First-principles data

crystal; system; functional; remark; result
hydroxylated bixbyite-type In2O3(111) (3.4 bridging OH nm⁻²); "band of the Hf-O stretch of OH bonded to Hf and In (mixed with the In-O stretch of OH bonded to Hf and In; one mode per cell) at the reacting site after the step O-H* + HfCl4 → O-HfCl3* + HCl, slab model with a cell area of 1.8 nm²"; r2SCAN+rVV10; the product may have lower forms; "average length of the bonds undergoing the stretching vibration 2.129 Å; Cartesian spring constant between the bonded atoms along the internuclear axis 6.9 eV/Å²; participation of the named motion in the band 48 %"
a Si dangling bond (backed by two Si and one Ge) near the interface of SiO2 on Si0.5Ge0.5(001) strained to Si; 0.8 Å into the Si0.5Ge0.5 from interface 2, total charge 0, reaction: Si-H + H′2 → Si-H′ + HH′; r2SCAN; "one path at one site in one model; only H's modes are counted; the same calculation in HSE06 missed its lab check"; "vibrational zero-point term in the forward activation barrier for ¹H -0.031 eV; change in forward barrier height due to zero-point energy, deuterated -0.022 eV; zero-point contribution to the barrier of the back reaction with hydrogen -0.064 eV; zero-point shift of the backward barrier, ²H -0.046 eV; ZPE correction to ΔE_rxn with ordinary hydrogen (protium) 0.034 eV; zero-point vibrational energy (ZPVE) correction to the energy of reaction, deuterium case 0.024 eV"
cubic scandium oxide; N replacing O, overall spin moment 1 μB when the defect charge is +4, 2 μB when it is +3, metastable arrangement when it is +3; HSE06; "it has rearranged away from the named sites; one charge is never the lowest (negative U); a lower electronic state was found; from an extrapolated curve; such barriers missed their lab check, and real ones can be far lower"; classical electron trapping barrier from configuration-coordinate potential energy curves, defect charge +4 before capture 0.41 eV
Y2Si2O7 glass; one Ar atom, most favorable site in one cell, center to nearest glass atom 2.56 Å before insertion, shortest contact after insertion 2.74 Å for Ar–O, no thermal motion; r2SCAN+rVV10; a learned potential made the glass; "harmonic wavenumber ν̃ of the highest-frequency guest mode in a rigid glass matrix 180 cm-1; rigid-host harmonic frequency ω of guest mode 2 (in descending order of frequency) 150 cm-1; ω_harm of the guest (3rd highest mode, fixed host) 80 cm-1"
the aqueous cleavage of the Ge-Si bond of Ge(OH)-Si at a corner of a ten-atom cage cut from silicon and capped with H, as on a (111) face, with Si elsewhere (a cluster model of SiGe) by water; 3 further explicit waters, in pure water, direct path with no adduct; ωB97M-V/SMD//B3LYP-D4; "this method missed its lab check; the change with temperature is unreliable; ωB97M-V's barriers for Ge and SiGe are far above those from measured etch rates"; "Gibbs free energy barrier at 80 °C (largest rise from the reactants or any preceding minimum) 159.6 kJ/mol; log10(k_Eyring/s⁻¹) per bond at 80 °C in pure water -10.7; Gibbs free energy barrier at 160 °C (largest rise from the reactants or any preceding minimum) 173.1 kJ/mol; log10(k_Eyring/s⁻¹) per bond at 160 °C in pure water -7.9"
gas-phase dissociation MnCp(CO)(NH3) → MnCp(NH3) + CO; -; PBE0-D3(BJ)//ωB97X-D3(BJ); "not checked against measurements; a ground state's spin is unsure"; bond dissociation energy at 0 K 1.00 eV
bare (010) surface of NiSi (space group Pnma, b < a and b < c); Si atom (bonded to O and 3 C) of intact adsorbed SiMe3(OH), adsorption density 0.89 nm⁻²; r2SCAN ΔSCF on r2SCAN+rVV10 geometries; "not checked against measurements; the thin slab distorts; the surface is metastable, as it has a lower form; the hole is probably overscreened in this small cell"; "core-level Si 2p3/2 binding-energy shift (relative to Si bonded to O and 3 C in gaseous SiMe3(OH), after adding the adsorbate-free surface's work function) 0.27 eV; final-state (screening) part of the Si 2p3/2 shift (relative to Si bonded to O and 3 C in gaseous SiMe3(OH), after adding the adsorbate-free surface's work function) -1.73 eV"
monoclinic hafnium oxide; complex formed by C replacing O and S replacing O, charge -1, spin 1/2, on the O site with 4 Hf at a mean 2.20 Å and the O site with 3 Hf at a mean 2.08 Å, about C1 symmetry, nucleus: Hf with 5 O at 2.04 to 2.35 Å, 1 C at 2.17 Å and 1 S at 2.54 Å, 2.17 Å from the atom with the most spin; HSE06; "this charge is never the stable one; the isotropic part lacks core polarization"; "¹⁷⁷Hf HFC principal value A_ii (lowest in magnitude) -13.4 MHz; ¹⁷⁷Hf A-tensor eigenvalue of intermediate magnitude -16.9 MHz; ¹⁷⁷Hf principal hyperfine coupling constant (largest in magnitude) -19.6 MHz"